With GFN1-xTB (tight binding), we obtain for zinc-blende indium(III) arsenide (-1.5% uniaxial strain along [111]) an energy relative to the unstrained structure of 0.938 meV per atom and an axial stress under uniaxial loading (tensile positive) of -0.713 GPa.

Calculations on LaYNb2O8 (P2) (+1.5% biaxial strain in the (100) plane, other dimensions held) with PET-OMat-S (machine-learned potential) yield an energy relative to the unstrained structure of 5.413 meV per atom and an average in-plane stress (tensile positive) of 4.166 GPa.

Calculations on Pt<sub>3</sub>Pd<sub>5</sub>Si<sub>8</sub> (Pm, monoclinic) (+3.6% shear strain between [001] and [010]) with SevenNet-l3i5 (machine-learned potential) yield an energy relative to the unstrained structure of 2.102 meV per atom and a τ of 1.223 GPa.

Calculations on Hf<sub>2</sub>CSi (R-3m, rhombohedral) (-1% biaxial strain in the (0001) plane) with DFT (PBE) yield an energy relative to the unstrained structure of 2.516 meV per atom and an average in-plane stress (tensile positive) of -2.567 GPa.

Calculations on Mo<sub>4</sub>SSe<sub>7</sub> (Pm, monoclinic) (+3% biaxial strain in the (001) plane) with PET-MAD-S 1.6+D3(BJ) (machine-learned potential) yield an energy relative to the unstrained structure of 20.82 meV per atom and an average in-plane stress (tensile positive) of 5.339 GPa.

With PET-MAD-S 1.6 (machine-learned potential), we obtain for Ba<sub>3</sub>Si<sub>6</sub>N<sub>2</sub>O<sub>12</sub> (P-3, trigonal) (+1% uniaxial strain along [1-100]) an energy relative to the unstrained structure of 0.549 meV per atom and an axial stress under uniaxial loading (tensile positive) of 1.279 GPa.

Calculations on BaPbZr<sub>2</sub>O<sub>6</sub> (Pmm2, orthorhombic) (+1.5% biaxial strain in the (100) plane) with MACE-MPA-0 (machine-learned potential) yield an energy relative to the unstrained structure of 5.106 meV per atom and an average in-plane stress (tensile positive) of 3.340 GPa.

Calculations on Ag<sub>2</sub>Cd (Immm, orthorhombic) (+1.2% biaxial strain in the (001) plane) with PET-OMat-S (machine-learned potential) yield an energy relative to the unstrained structure of 1.759 meV per atom and an average in-plane stress (tensile positive) of 1.239 GPa.

Calculations on Co<sub>4</sub>GeSi<sub>3</sub> (R3, rhombohedral) (+3.6% shear strain between [0001] and [11-20]) with DFT (PBEsol) yield an energy relative to the unstrained structure of 5.012 meV per atom and a τ of 4.074 GPa.

Calculations on SiSSe (P3m1, trigonal) (+2.25% shear strain between [1-100] and [0001]) with r2SCAN+D3(BJ)-ATM yield an energy relative to the unstrained structure of 0.255 meV per atom and a τ of 0.175 GPa.

Calculations on Ge7Sn (P3m1) (+3% biaxial strain in the (0001) plane) with DFT (LDA) yield an energy relative to the unstrained structure of 18.71 meV per atom and an average in-plane stress (tensile positive) of 4.109 GPa.

Calculations on Mg<sub>2</sub>Hg<sub>3</sub>Zn<sub>3</sub>S<sub>8</sub> (P3m1, trigonal) (+1% biaxial strain in the (0001) plane) with DFT (PBE) yield an energy relative to the unstrained structure of 1.245 meV per atom and an average in-plane stress (tensile positive) of 0.931 GPa.

With DFT (PBEsol), we obtain for V2WCN2 (Amm2) (biaxially strained by +4.5% in the (001) plane) an energy relative to the unstrained structure of 89.72 meV per atom and an average in-plane stress (tensile positive) of 32.52 GPa.

With PET-MAD-S 1.6 (machine-learned potential), we obtain for W<sub>2</sub>MoSi<sub>6</sub> (C222, orthorhombic) (-1.6% biaxial strain in the (100) plane) an energy relative to the unstrained structure of 10.28 meV per atom and an average in-plane stress (tensile positive) of -8.009 GPa.

With PET-OMAD-S (machine-learned potential), we obtain for Cu<sub>6</sub>ZnGe (P-6m2, hexagonal) (+0.8% biaxial strain in the (0001) plane) an energy relative to the unstrained structure of 1.083 meV per atom and an average in-plane stress (tensile positive) of 1.851 GPa.

Calculations on Li<sub>2</sub>TiWO<sub>6</sub> (R3, rhombohedral) (-2.4% uniaxial strain along [0001]) with MACE-MPA-0 (machine-learned potential) yield an energy relative to the unstrained structure of 3.274 meV per atom and an axial stress under uniaxial loading (tensile positive) of -4.122 GPa.